Calculated properties

When F at the Σ7 (321)[-111] symmetric tilt grain boundary in fcc Cu (one solute atom per 0.96 nm²) is calculated with DFT (PBEsol) (remark: the same calculation in r2SCAN missed its lab check), the lowest segregation energy, referenced to a substitutional site in bulk Cu (negative values favour segregation) is -1.00 eV.